Computed values

Q: What does r2SCAN+U+rVV10 give for the (100) face of Mn₂Ge₃O₈ [C2/m]?
A: The depth of the conduction band minimum below the vacuum level in semilocal DFT is 2.08 eV and the ionization energy (IE) calculated with a semilocal XC functional is 4.35 eV.

Q: What does r2SCAN meta-GGA give for Zr₅Pb₃B [P6₃/mcm]?
A: The formation energy is -0.55 eV atom⁻¹.

Task: estimate the HSE06 hybrid DFT result for CuCd₂AlTe₄ [Pmn2₁].
Answer: calculated minimum direct energy gap 1.85 eV and calculated band gap with SOC 1.61 eV

Q: What does r2SCAN+rVV10 give for chalcopyrite Ga₂SbAs?
A: The theoretical density is 5.51 g cm⁻³, the formation energy with respect to competing phases is 17 meV/atom and the E_coh is 3.29 eV atom⁻¹.